Calculated properties

According to r²SCAN, the 193Ir Mössbauer parameters of Bi2IrZr6 (P-62m, hexagonal) has an electric quadrupole splitting at the iridium nucleus of 6.49 mm/s, an EFG Vzz (Ir) of 42.1 ×10²¹ V/m² and an EFG asymmetry parameter η at the Ir site of 0.00.
At the r²SCAN+rVV10 level, the 197Au Mössbauer parameters of AuFrSiS3 (C2/m, monoclinic) shows an electric quadrupole splitting at the gold nucleus of -6.16 mm/s, an EFG Vzz (Au) of -58.1 ×10²¹ V/m² and an EFG asymmetry parameter η at the Au site of 0.02.
At the r²SCAN level, the 197Au Mössbauer parameters of AuPd3 (I4/mmm, tetragonal) shows an electric quadrupole splitting at the gold nucleus of 0.14 mm/s, an EFG Vzz (Au) of 1.30 ×10²¹ V/m² and an EFG asymmetry parameter η at the Au site of 0.00.
At the r²SCAN level, the 193Ir Mössbauer spectrum of Zr2IrGa (P21/m) shows an electric quadrupole splitting at the iridium nucleus of 4.07 mm/s, an EFG Vzz (Ir) of 26.4 ×10²¹ V/m² and an EFG asymmetry parameter η at the Ir site of 0.04.
At the r²SCAN level, the 193Ir Mössbauer parameters of AlIr2TaCa (I-4m2, tetragonal) shows an electric quadrupole splitting at the iridium nucleus of -3.88 mm/s, an EFG Vzz (Ir) of -24.1 ×10²¹ V/m² and an EFG asymmetry parameter η at the Ir site of 0.51.
According to r²SCAN, the 193Ir Mössbauer parameters of IrMgGd2O6 (P21/c, monoclinic) has an electric quadrupole splitting at the iridium nucleus of -4.42 mm/s, an EFG Vzz (Ir) of -28.5 ×10²¹ V/m² and an EFG asymmetry parameter η at the Ir site of 0.20.
According to r²SCAN+rVV10, the 193Ir Mössbauer parameters of IrLa2Te (R-3m, rhombohedral) has an electric quadrupole splitting at the iridium nucleus of -1.42 mm/s, an EFG Vzz (Ir) of -9.20 ×10²¹ V/m² and an EFG asymmetry parameter η at the Ir site of 0.00.
According to r²SCAN+rVV10, the 197Au Mössbauer parameters of CdAuRb2O (P21/m, monoclinic) has an electric quadrupole splitting at the gold nucleus of -3.59 mm/s, an EFG Vzz (Au) of -33.1 ×10²¹ V/m² and an EFG asymmetry parameter η at the Au site of 0.36.